Calculated properties

Calculations on a neutral vacant oxygen site (VO) (site 4 of 4) in sodium indium tungstate in No. 3 (pure-element reservoirs, 24-atom supercell) with DFT (PBE) (remark: doubtful: it includes the strain energy of another functional's geometry) yield a ΔE_f of 4.80 eV.
With TPSS, we obtain for a neutral vacant yttrium site (VY) in yttrium indium oxide in No. 155 (pure-element reservoirs, 30-atom supercell) (remark: doubtful: it includes the strain energy of another functional's geometry) a ΔE_f of 13.37 eV.
Calculations on a neutral platinum antisite on the zirconium site (PtZr) in ZrPtSi2 in No. 26 (pure-element reservoirs, 32-atom supercell) with r2SCAN meta-GGA yield a ΔE_f of -0.22 eV.
With revPBE, we obtain for a neutral native gallium interstitial (Ga_i) in zinc-blende gallium phosphide in No. 216 (32-atom cell, P-rich growth conditions) (remark: doubtful: it includes the strain energy of another functional's geometry) a ΔE_f of 5.03 eV.
With revPBE+D3(BJ), we obtain for a neutral vacant cesium site (VCs) in CsAuBr3 perovskite in No. 139 (pure-element reservoirs, 30-atom supercell) (remark: doubtful: it includes the strain energy of another functional's geometry) a ΔE_f of 5.20 eV.
With r2SCAN meta-GGA, we obtain for a neutral vacant barium site (VBa) in BaCuF4 in No. 36 (pure-element reservoirs, 24-atom supercell) (remark: doubtful: it includes the strain energy of another functional's geometry) a ΔE_f of 9.68 eV.
Calculations on a neutral vacant tin site (VSn) in zinc metastannate in No. 155 (pure-element reservoirs, 40-atom supercell) with SevenNet-0+D3(BJ) (machine-learned potential) yield a ΔE_f of 9.89 eV.
With optB88-vdW, we obtain for a neutral vacant molybdenum site (VMo) in TaMoSSe3 in No. 156 (pure-element reservoirs, 24-atom supercell) (remark: doubtful: it includes the strain energy of another functional's geometry) a ΔE_f of 4.71 eV.
Calculations on a neutral vacant tantalum site (VTa) in TaW2 in No. 69 (-1.2% biaxial strain in the (001) plane (cubic {110}), 36-atom supercell, Ta-rich conditions) with r2SCAN meta-GGA (remark: doubtful: it includes the strain energy of another functional's geometry) yield a ΔE_f of 4.01 eV.
Calculations on a neutral native bismuth interstitial (Bi_i) in CuBiSCl2 in No. 63 (pure-element reservoirs, 30-atom supercell) with MACE-MPA-0+D3(BJ) (machine-learned potential) yield a ΔE_f of 2.14 eV.
With DFT (PBE), we obtain for a neutral vacant iron site (VFe) (next to 10 Fe and 4 Pt) in Fe6PtNi in No. 123 (pure-element reservoirs, 32-atom supercell) a ΔE_f of 1.66 eV.
With DFT (PBE), we obtain for a neutral vacant arsenic site (VAs) (site 3 of 3) in ordered InP0.5As0.5 in No. 25 (pure-element reservoirs, 24-atom supercell) a ΔE_f of 2.29 eV.
Calculations on a neutral vacant cadmium site (VCd) (site 4 of 4) in Cd4Hg2STe5 in No. 156 (pure-element reservoirs, 36-atom supercell) with DFT (PBE) yield a ΔE_f of 2.66 eV.
Calculations on a neutral Te vacancy (site 3 of 4) in WMoTe4 in P-3m1 (36-atom cell, from the pure elements) with MACE-MPA-0 (machine-learned potential) (remark: doubtful: it includes the strain energy of another functional's geometry) yield a ΔE_f of 2.25 eV.
Calculations on a neutral Cd vacancy in CdZnTe2 in P3m1 (36-atom cell, from the pure elements) with DFT (PBE) yield a ΔE_f of 2.23 eV.
Calculations on a neutral vacant oxygen site (VO) (site 1 of 2) in ordered Ge0.5Si0.5O2 in No. 20 (pure-element reservoirs, 24-atom supercell) with DFT (PBEsol) (remark: doubtful: it includes the strain energy of another functional's geometry) yield a ΔE_f of 3.87 eV.
With DFT (PBE), we obtain for a neutral sulfur antisite on the selenium site (SSe) in ordered ZnSe0.5S0.5 in No. 115 (pure-element reservoirs, 32-atom supercell) a ΔE_f of -0.20 eV.
With DFT (PBE), we obtain for a neutral bismuth antisite on the indium site (BiIn) (site 1 of 2) in BiIn2GaO6 in No. 146 (pure-element reservoirs, 30-atom supercell) a ΔE_f of 1.24 eV.
With SevenNet-0 (machine-learned potential), we obtain for a neutral vacant arsenic site (VAs) in rock-salt lanthanum arsenide in No. 225 (32-atom cell, La-rich growth conditions) a ΔE_f of -0.33 eV.
Calculations on a neutral vacant palladium site (VPd) in SrPd2Ge2 in No. 139 (pure-element reservoirs, 25-atom supercell) with DFT (PBE) yield a ΔE_f of 1.49 eV.
Calculations on a neutral native oxygen interstitial (O_i) in cadmium oxide in No. 136 (32-atom cell, O-rich growth conditions) with DFT (PBEsol) yield a ΔE_f of 0.96 eV.
Calculations on a neutral vacant tungsten site (VW) in NbW2CN2 in No. 187 (pure-element reservoirs, 24-atom supercell) with DFT (PBE) (remark: doubtful: it includes the strain energy of another functional's geometry) yield a ΔE_f of 2.37 eV.
With r2SCAN meta-GGA, we obtain for a neutral Br vacancy in rock-salt RbBr in Fm-3m (32-atom cell, Br-rich) (remark: doubtful) a ΔE_f of 4.46 eV.
With DFT (PBE), we obtain for neutral nitrogen at an interstitial site (N_i) in NbWMoSi6 in No. 44 (pure-element reservoirs, 27-atom supercell) a ΔE_f of 2.14 eV.
With DFT (PBEsol), we obtain for a neutral vacant molybdenum site (VMo) in Mo6PtAl in No. 200 (pure-element reservoirs, 32-atom supercell) a ΔE_f of 3.21 eV.
With SevenNet-0 (machine-learned potential), we obtain for a neutral vacant oxygen site (VO) (site 4 of 6) in Hf2ZrNbO8 in No. 38 (pure-element reservoirs, 24-atom supercell) a ΔE_f of 5.12 eV.
Calculations on a neutral Mn vacancy in MnVO4 in Cmmm (24-atom cell, from the pure elements) with DFT-LDA (remark: doubtful: it includes the strain energy of another functional's geometry) yield a ΔE_f of 5.03 eV.
Calculations on a neutral vacant germanium site (VGe) (site 3 of 3) in ordered Ge0.25Si0.75 in No. 6 (24-atom cell, Ge-rich growth conditions) with SCAN (remark: doubtful: it includes the strain energy of another functional's geometry) yield a ΔE_f of 3.43 eV.
Calculations on a neutral Au-on-Cu antisite in L12 Cu3Au in Pm-3m (32-atom cell, Cu-rich) with vdW-DF-cx (remark: doubtful: it includes the strain energy of another functional's geometry) yield a ΔE_f of 0.30 eV.
With DFT-LDA, we obtain for a neutral vacant hafnium site (VHf) (site 2 of 2) in HfZrS2Te2 in No. 6 (pure-element reservoirs, 24-atom supercell) (remark: doubtful: it includes the strain energy of another functional's geometry) a ΔE_f of 4.87 eV.
Calculations on a neutral vacant selenium site (VSe) in clausthalite (lead selenide) (32-atom cell, Se-rich growth conditions) with DFT-LDA (remark: doubtful: it includes the strain energy of another functional's geometry) yield a ΔE_f of 2.60 eV.
With PBE+D3(BJ), we obtain for a neutral vacant arsenic site (VAs) (site 3 of 6) in ordered In0.5Ga0.5As in No. 1 (pure-element reservoirs, 24-atom supercell) (remark: doubtful: it includes the strain energy of another functional's geometry) a ΔE_f of 2.32 eV.